compound & symmetry & method & average In nearest-neighbor distance [Å] & average Ga nearest-neighbor distance [Å] \\
\hline
InGa3N2As2 & Pm & DFT-PBE & 2.258 & 1.987 \\